CaGa2P2 (space group P63/mmc) by hybrid DFT (HSE06) -> energy of formation -0.8 eV per atom
orthorhombic CuPdAsSe$_2$ (space group Cmc2$_1$) by DFT (r2SCAN) -> shear modulus 30 GPa, Young's modulus 81 GPa
orthorhombic Ca$_2$ZrO$_4$ (space group Pbca) by DFT (r2SCAN) -> shear modulus 64 GPa, Young's modulus 165 GPa
Sc4In2O (space group I4/mmm), (001) surface by r2SCAN+rVV10 -> work function 3.7 eV
Cd2AuInSe2S2 (space group Cm) by r2SCAN+rVV10 -> shear modulus 11 GPa, Young's modulus 30 GPa
EuPb (space group P4/mmm), (110) surface by DFT (r2SCAN) (remark: on (110), N next to Eu, H to Pb) -> energy of NH3's fragments side by side in r2SCAN -0.20 eV
tetragonal Zn$_2$SnS$_4$ (space group I-42m) by r2SCAN+rVV10 -> net moment 0.0 μB per atom
tetragonal CaCu$_4$P$_2$ (space group P4$_2$/mnm), Cl$_\text{i}$ defect by DFT (r2SCAN) -> volume that one added Cl atom takes up 38.8 Å³, change of the cell's net moment with one Cl atom added 0.00 μB